Simulation summary

r²SCAN+rVV10 gives Ag$_{5}$Sn$_{2}$Se$_{7}$ (C2) an electronic DOS at the Fermi energy of 0.43 per eV per atom. DFT (r2SCAN) gives Pt$_{3}$Sn$_{4}$ (R$\bar{3}$m) an imaginary dielectric function ε$_{2}$ (interband only) at 0.5 eV of 34, an imaginary dielectric function ε$_{2}$ (interband only) at 0.75 eV of 36, an imaginary dielectric function ε$_{2}$ (interband only) at 1 eV of 30, an imaginary dielectric function ε$_{2}$ (interband only) at 1.25 eV of 24, an imaginary dielectric function ε$_{2}$ (interband only) at 1.5 eV of 22 and an imaginary dielectric function ε$_{2}$ (interband only) at 2 eV of 17. DFT (r2SCAN) predicts that Mg$_{2}$Pd$_{4}$Sn$_{3}$ (C2/m) has a dip position in the reflection spectrum of 410 nm and a reflectance at the dip minimum of 37 %. DFT (r2SCAN) predicts that tinaksite (K$_{2}$NaCa$_{2}$TiSi$_{7}$O$_{19}$(OH)) has a DOS effective mass m$_{d}$* of the conduction band of 18 mₑ, a N$_{C}$ (300 K) of 2e+21 per cm³, an energy difference between the first and second conduction bands of 0.31 eV, a hole effective mass m$_{p}$* of 23 mₑ, a density of states effective mass of holes of 13 mₑ and an effective valence band density of states (300 K) of 1.1e+21 per cm³. r²SCAN+U predicts that CeCd2MnO6 (P21/c) has a DOS effective mass m$_{d}$* of the conduction band of 11 mₑ, a N$_{C}$ (300 K) of 9.5e+20 per cm³, an energy of the next same-spin conduction band above the lowest conduction band of 0.00 eV, a hole effective mass m$_{p}$* of 2.3 mₑ, a density of states effective mass of holes of 2.5 mₑ and an effective valence band density of states (300 K) of 1e+20 per cm³. DFT (r2SCAN) gives V5W4Rh (P4/mmm) a partial DOS of V 3d states at E$_{F}$ per eV and V atom of 0.72, a partial DOS of W 5d states at E$_{F}$ per eV and W atom of 0.37 and a partial DOS of Rh 4d states at E$_{F}$ per eV and Rh atom of 0.69. DFT (r2SCAN) gives ThCu2 (P6/mmm) (remark: metallic, and in good metals electrons carry most of the heat) an electronic thermal conductivity LσT at 300 K (Wiedemann–Franz) of 30 W/mK, a ratio of bulk to shear moduli (K/G) of 3.31, a speed of longitudinal sound waves of 3.71 km/s, a speed of sound (transverse waves) of 1.72 km/s, a v$_{m}$ of 1.94 km/s, a Debye temp. of 216 K and a minimal lattice thermal conductivity (k$_{min}$) of 0.56 W/mK. DFT (r2SCAN) gives RhAu$_{2}$Zn$_{4}$ (I4/mmm) a worst-axis ρ$_{0λ}$ of 9.78 ×10⁻¹⁶ Ω m².